Computed values

Within r2SCAN+rVV10, a C atom (in a molecule with no bond to the surface; bonded to 3 H and C; one of 4 alike) of intact adsorbed Si(OEt)4 on OH-terminated amorphous SiO<sub>2</sub> (4.1 OH nm⁻²) (coverage 0.69 per nm²) (remark: one small patch, and a learned potential made the glass; the surface is metastable, as it has a lower form) is found to have a C-H bond distance of 1.09 Å, a C-C bond distance of 1.51 Å and a perpendicular height above the outermost heavy atom of the adsorbate-free substrate of 2.9 Å.
Within ωB97X-D3(BJ), gaseous ZrMe(OMe)⁺ (doublet, cation of: methoxo(methyl)zirconium) is found to have a Hirshfeld atomic charge of Zr of 1.08 e, a Hirshfeld (stockholder) charge of the coordinated methyl group of -0.07 e, a Hirshfeld charge of the OMe group of -0.01 e, a Zr Hirshfeld spin population of 0.97, a spin population on the CH₃ ligand from Hirshfeld analysis of 0.02 and a Hirshfeld spin population on the methoxo ligand of 0.01.
Within transition-state theory on r2SCAN+rVV10, the reaction N-[C4H8O]* + RuCp2 → N-Ru(C5H5)* + [C4H8O]C5H5* (RuCp2 = bis(cyclopentadienyl)ruthenium) at a full inhibitor layer of butanal (bound by butanal → C4H8O*; 0.9 per nm²) on a-Si<sub>3</sub>N<sub>4</sub> surface bearing 4.3 NH<sub>2</sub> groups and 4.3 NH groups per nm² (1.16 nm² cell, gas at 10 Pa) (remark: not checked against measurements; a higher saddle may lie on the way; from a constrained structure, not a true saddle; its edge-sharing tetrahedra may be unusually reactive; one patch of a glass that a learned potential made; the product can fall back, so it assumes a further step that takes 1 s; the slab has a lower form; with estimated vibrations) is found to have a log₁₀ of the net reaction rate per surface site (s⁻¹) at 150 °C, side reactions ignored of -37.6, a log₁₀ of the net reaction rate per surface site (s⁻¹) at 250 °C, side reactions ignored of -30.6 and a log₁₀ of the net reaction rate per surface site (s⁻¹) at 350 °C, side reactions ignored of -27.4.
Within HSE06 on r2SCAN geometries, a Zn atom (bonded to 4 O at 1.84 to 2.46 Å) in low-density non-crystalline InGaZnO<sub>4</sub> (mass density 4.75 g/cm³) (defect-free, quenched sample 3) (remark: such values missed their lab check; a learned potential made the glass; the sign means little, as η is near 1) is found to have a ⁶⁷Zn quadrupolar coupling constant C_Q of -44.9 MHz.
the gas-phase reaction SiMe3(NHSiMe3) + H2O → SiMe3(OH) + SiMe3(NH2) was studied in ωB97M-V//PBE0-D3(BJ) (remark: not checked against measurements; the barrier from the reactants' complex may be much higher), where its ΔH‡ (298 K), one step, relative to separated reactants equals 109.8 kJ mol⁻¹, its single-step Gibbs energy of the transition state relative to separated reactants at 298 K and 1 bar equals 159 kJ mol⁻¹, its single-step Gibbs energy of the transition state relative to separated reactants at 500 K and 1 bar equals 193 kJ mol⁻¹ and its single-step Gibbs energy of the transition state relative to separated reactants at 700 K and 1 bar equals 227 kJ mol⁻¹.
Within scalar-relativistic LDA, an isolated S⁰–Zr⁰ atom pair (lowest electronic state found, head-on collision, by centre-of-mass energy) (remark: not checked against measurements) is found to have a turning-point distance for a collision energy of 1 eV of 1.615 Å, a turning-point distance for a collision energy of 3 eV of 1.572 Å, a turning-point distance for a collision energy of 10 eV of 1.464 Å, a turning-point distance for a collision energy of 30 eV of 1.284 Å, a turning-point distance for a collision energy of 100 eV of 1.026 Å and a turning-point distance for a collision energy of 300 eV of 0.778 Å.
Within transition-state theory on ωB97M-V//r2SCAN+rVV10, the reaction AsH3 → AsH2* + H* (opening one of the surface's Si-Si bonds) on H/Si(100)-(2×1) at one H per dimer atom (1.18 nm² cell, gas at 10 Pa) (remark: r2SCAN+rVV10 missed its lab check on sticking probabilities) is found to have a log₁₀ of the net reaction rate per surface site (s⁻¹) at 150 °C, side reactions ignored of -19.7, a log₁₀ of the net reaction rate per surface site (s⁻¹) at 250 °C, side reactions ignored of -15.7, a log₁₀ of the net reaction rate per surface site (s⁻¹) at 350 °C, side reactions ignored of -12.9 and a log₁₀ of the net reaction rate per surface site (s⁻¹) at 450 °C, side reactions ignored of -10.9.
the gas-phase dissociative electron attachment e⁻ + GeH2(NMe2)2 → GeH2(NMe2)⁻ + NMe2 was studied in PBE0-D3(BJ)//ωB97X-D3(BJ) (remark: not checked against measurements), where its 0 K thermochemical threshold energy equals 1.39 eV.
wurtzite AlN with Li on 2.08% of the cation sites and Hf on 4.17% of the cation sites (stress-free, one quasi-random Al45Hf2LiN48 cell, single domain) was studied in HSE06 (remark: not checked against measurements), where its piezoelectric constant e<sub>33</sub> equals 1.75 C/m2, its piezoelectric constant e<sub>31</sub> equals -0.63 C/m2, its piezoelectric constant e<sub>15</sub> equals -0.31 C/m2 and its clamped-film piezoelectric coefficient e<sub>31</sub>,f equals -1.23 C/m2.
(cyclopentadienyl)indium adsorbed on amorphous Al<sub>2</sub>O<sub>3</sub> surface with an OH density of 7.2 nm⁻² (1.11 nm² cell) was studied in transition-state theory on HSE06-D3(BJ)//r2SCAN+rVV10 (remark: not checked against measurements; one patch of a glass that a learned potential made; the adsorbed molecule has a nearly broken bond; the slab has a lower form), where its Arrhenius activation energy of molecular desorption at 250 °C equals 0.88 eV, its lg(k<sub>des</sub>/s⁻¹), molecular desorption, T = 150 °C equals 6.2, its lg(k<sub>des</sub>/s⁻¹), molecular desorption, T = 250 °C equals 8.2, its lg(k<sub>des</sub>/s⁻¹), molecular desorption, T = 350 °C equals 9.6 and its lg(k<sub>des</sub>/s⁻¹), molecular desorption, T = 450 °C equals 10.5.
one Hf atom on free-standing graphene with a 555-777 divacancy was studied in RPBE on r2SCAN+rVV10 geometries (remark: the same calculation in r2SCAN+rVV10 missed its lab check), where its binding energy at the most stable site, relative to the free atom (positive = bound) equals 2.98 eV, its ΔE<sub>TS</sub> for atom permeation, referenced to the gas-phase atom equals 0.47 eV, its most favourable site energy, adatom on the perfect sheet taken as zero equals -2.10 eV and its energy change from an adatom on the pristine sheet to the transition state for crossing the sheet equals 1.36 eV.
Within RPBE, P-for-Ni substitution at the (101) twin boundary of MnP-structure NiSi (0.99 solute atoms per nm²) (remark: not checked against measurements; a lower structure may exist) is found to have a segregation energy at the most favorable site relative to the corresponding bulk NiSi site, negative if segregating of -1.64 eV.